DFT results

With OFR2, we obtain for CoPt2Cu3 [No. 47] a N(E) within ~0.2 eV of EF of 0.577 states/eV per atom, a DOS spin polarization near EF of -35.20 % and a maximum local spin moment of 1.942 μB.

Calculations on In3As2Sb [No. 164] (+2.4% [0001] uniaxial strain, lateral dimensions fixed) with AM05 yield a N(E) within ~0.2 eV of EF of 0.488 states/eV per atom.

Calculations on MgY2Ag [No. 225] with HSE yield a N(E) within ~0.2 eV of EF of 0.684 states/eV per atom and a Fermi-surface average of vF of 5.017 10⁵ m/s.

Calculations on TiWCN [No. 160] with GGA-PBEsol yield a N(E) within ~0.2 eV of EF of 0.334 states/eV per atom and a Fermi-surface average of vF of 6.307 10⁵ m/s.

Calculations on In3AlNAs3 [No. 160] with GGA-PBEsol yield a N(E) within ~0.2 eV of EF of 0.109 states/eV per atom.

With r²SCAN, we obtain for TiV3In2B2 [P3m1] a N(E) within ~0.2 eV of EF of 0.435 states/eV per atom.

With MS-PBEl, we obtain for Cu3AsS3Se [No. 8] (-0.75% (010) biaxial strain) a N(E) within ~0.2 eV of EF of 0.103 states/eV per atom.

With TM, we obtain for Fe3Ni5 [Cmmm] a N(E) within ~0.2 eV of EF of 0.694 states/eV per atom, a DOS spin polarization near EF of -58.17 % and a maximum local spin moment of 2.787 μB.

With AM05, we obtain for PbZn4Se5 [I4/mmm] a N(E) within ~0.2 eV of EF of 0.150 states/eV per atom.

With LDA, we obtain for Mn5Zn [No. 65] (fixed Mn5Al cell) a N(E) within ~0.2 eV of EF of 1.079 states/eV per atom, a DOS spin polarization near EF of 52.39 % and a maximum local spin moment of 2.298 μB.

Calculations on SrPtAs2 [No. 63] with r²SCAN yield a N(E) within ~0.2 eV of EF of 0.299 states/eV per atom.

With optB88-vdW, we obtain for Pd2Se3 [R-3m] (at 1 GPa) a N(E) within ~0.2 eV of EF of 0.538 states/eV per atom.